Compound; Space group; Method; γ (r2SCAN, with SOC correction if any) [mJ/(mol K²)]; Superconducting transition temperature from anisotropic Eliashberg theory in r2SCAN, including any correction for spin-orbit coupling [K]; λe-ph; Superconducting critical temperature Tc from the isotropic Eliashberg equations [K]; Superconducting gap variation across the Fermi surface (r2SCAN, SOC-corrected where applicable) [%]; London magnetic penetration depth of the defect-free crystal (r2SCAN plus any SOC correction) [nm]
orthorhombic Ta2BC; Cmcm, #63; Eliashberg theory (on r2SCAN's linear response, with PBEsol's spin-orbit correction); 4.92; 6.6; 0.70; 5.3; 94; 53